Calculated properties

At the DFT-r2SCAN level, Sc2AlN3 (Cmcm, orthorhombic) shows a CBM effective mass of 0.33 m0.
At the DFT-PBEsol level, Ba2BN2Cl (R-3m, rhombohedral) shows a CBM effective mass of 0.42 m0.